Formula; Space group; Functional; Mean distance from Na to its 6 nearest neighbours [Å]; Mean distance from K to its 6 nearest neighbours [Å]
K2NaGa3Te6; C2/m; r²SCAN; 3.390; 3.455